HSE06 predicts that trigonal O3 Sb1 Tl1 (P$\bar{3}$1c, #163) has a calculated VBM–CBM gap of 3.24 eV.

r2SCAN gives BaWF8 (P21/c) a calculated VBM–CBM gap of 4.07 eV.

r2SCAN predicts that orthorhombic LiThNpO$_6$ (lithium thorium neptunium oxide) (Pbcn, #60) has a calculated VBM–CBM gap of 1.28 eV.

HSE06 gives Ba2V3MoO4F17 (P1) a calculated VBM–CBM gap of 5.11 eV.